HfSn2S5Se, sheet, -1.2% biaxial strain in its plane by PET-OMat-S (machine-learned potential) -> elastic strain energy 2.952 meV/atom, mean in-plane 2D stress (positive = tensile) -1.020 N/m